First-principles data

monoclinic TiMoAl6 in C2/m, neutral point defect V_Al (next to 8 Al, 2 Mo and 2 Ti), 24-atom host supercell, chemical potentials taken from the elemental phases by r2SCAN meta-GGA -> E_form 1.92 eV
orthorhombic Rb2MnS2 in Ibam, neutral point defect H_i, 30-atom host supercell, chemical potentials taken from the elemental phases by PET-OMat-S (machine-learned potential) (remark: not the ground state) -> E_form 0.85 eV
rhombohedral ordered In0.5Al1.5O3 in R3, neutral point defect V_O (4-fold site), 40-atom host supercell, chemical potentials taken from the elemental phases by PBE+D3(BJ) (remark: doubtful: it includes the strain energy of another functional's geometry) -> E_form 4.69 eV
Sb2S3 in R-3m, neutral Sb vacancy, under -0.5% of biaxial strain in the (0001) plane, 35-atom cell, Sb-rich by r2SCAN+D4 (remark: doubtful: it includes the strain energy of another functional's geometry) -> E_form 1.36 eV
monoclinic ordered Na0.5Li0.5Ag3 in C2/m, neutral point defect V_Na, 32-atom host supercell, chemical potentials taken from the elemental phases by DFT (PBE) -> E_form 0.82 eV
rhombohedral ordered InGa0.5Al0.5O3 in R3, neutral point defect In_Al, 40-atom host supercell, chemical potentials taken from the elemental phases by PBE+D3 (remark: doubtful: it includes the strain energy of another functional's geometry) -> E_form 4.50 eV
tetragonal elemental iron in I4/mmm, neutral point defect Fe_i, (001) biaxial strain ε = -1%, 32-atom cell, relative to the pure elements by DFT (PBE) (remark: doubtful) -> E_form 4.37 eV
trigonal niobium disilicide in P3212, neutral point defect V_Si, 27-atom host supercell, Nb-rich regime by DFT (PBEsol) -> E_form 1.95 eV
β-TaNO, neutral point defect V_N, 24-atom host supercell, chemical potentials taken from the elemental phases by DFT (PBE) -> E_form 2.66 eV
tetragonal Ba5Si3 in P4/ncc, neutral point defect V_Si (next to 9 Ba), 32-atom host supercell, Si-rich regime by DFT (PBEsol) -> E_form 1.51 eV
L12 Fe3Ge, neutral point defect V_Ge, 32-atom host supercell, Fe-rich regime by PET-OMat-S (machine-learned potential) -> E_form 1.76 eV
hexagonal InAlO3 in P63/mmc, neutral point defect V_In, 30-atom host supercell, chemical potentials taken from the elemental phases by DFT (PBE) -> E_form 8.20 eV